First-principles data

According to optB88-vdW, AlGaIn2NP3 (Cm, No. 8) (remark: doubtful: it includes the strain energy of another functional's geometry) has an energy of mixing ΔE_mix (reference states: Ga3AlNP3 and In3AlNP3, both in space group R3m) of -40.33 meV per atom.